Calculated properties

Compound  Symmetry  Method  ρλ along the worst axis [×10⁻¹⁶ Ω m²]
La6NiAu2N  P21/c, no. 14  r2SCAN  49.6